First-principles data

We ran PBEsol+D3(BJ) on a (100) slab of cristobalite-type germania (space group P4₁2₁2) (film thickness 10.0 Å) (remark: doubtful: it includes the strain energy of another functional's geometry) and found that its surface energy is 0.54 J/m2.
We ran DFT-r2SCAN on a (11-20) slab of BaOsF₆ (space group R-3m) (film thickness 7.5 Å) and found that its surface energy is 0.26 J/m2.
We ran r²SCAN+rVV10+SOC on the (010) surface of Cs2In2As2O (space group C2/m) (10.8 Å film) (remark: doubtful: it includes the strain energy of another functional's geometry) and found that its surface energy is 0.59 J/m2.
We ran DFT-HSE06 on the (110) surface of SrGeF6 (space group Fm-3m) (11.9 Å film) and found that its surface energy is 0.54 J/m2.
When a (100) slab of perovskite strontium hafnium sulfide (film thickness 7.0 Å) is calculated with vdW-DF3-opt1 (remark: doubtful: it includes the strain energy of another functional's geometry), the surface energy is 0.75 J/m2.
When a (110) slab of CrFeSb₄ (space group P2/m) (film thickness 11.1 Å) is calculated with DFT-PBEsol, the surface energy is 0.99 J/m2.
When a (001) slab of CV₂ (space group Pbcn) (film thickness 10.0 Å) is calculated with DFT-r2SCAN, the surface energy is 3.34 J/m2.
We ran DFT-PBEsol on a (110) slab of RbCrCl₃ (space group C2/c) (film thickness 12.0 Å) (remark: not the ground state) and found that its surface energy is 0.10 J/m2.
We ran MEAM (force field) on a (10-10) slab of Mn₅Co (space group P-62m) (film thickness 14.7 Å) and found that its surface energy is 1.64 J/m2.
We ran DFT-PBEsol on a (100) slab of RuNiSi (space group Pnma) (film thickness 8.2 Å) and found that its surface energy is 2.86 J/m2.
When the (100) surface of FeNi4Al (space group C2/m) (15.2 Å film) is calculated with EAM (force field), the surface energy is 1.80 J/m2.
We ran DFT-r2SCAN on the (0001) surface of hcp Hf (space group P63/mmc) (7.5 Å film) and found that its surface energy is 2.03 J/m2.